{"compound": "TaVH", "space_group": "Cm", "method": "DFT-PBEsol", "minimum first-shell distance around H [angstrom]": 1.772, "longest center-to-vertex distance in the H coordination polyhedron [angstrom]": 1.943}
{"compound": "monoclinic InCuH2O2", "space_group": "No. 5", "method": "DFT-PBEsol", "minimum first-shell distance around H [angstrom]": 0.989, "longest center-to-vertex distance in the H coordination polyhedron [angstrom]": 0.989}
{"compound": "KH2PO3Te", "space_group": "Cm", "method": "DFT-r2SCAN", "minimum first-shell distance around H [angstrom]": 1.020, "longest center-to-vertex distance in the H coordination polyhedron [angstrom]": 1.020}
{"compound": "monoclinic KCuH2O2", "space_group": "No. 5", "system": "at 5 GPa", "method": "DFT-PBEsol", "remark": "doubtful", "minimum first-shell distance around H [angstrom]": 1.001, "longest center-to-vertex distance in the H coordination polyhedron [angstrom]": 1.001}